First-principles data

Crystal, Case, Method, Remark, ¹¹⁵In NQCC (C_Q) [MHz]
amorphous InGaZnO4 of low density (5.24 g/cm³), "In atom (bonded to 6 O at 2.08 to 2.63 Å), defect-free, quenched sample 7", r2SCAN with semicore states, "such values missed their lab check, which had only other elements; a learned potential made the glass", 223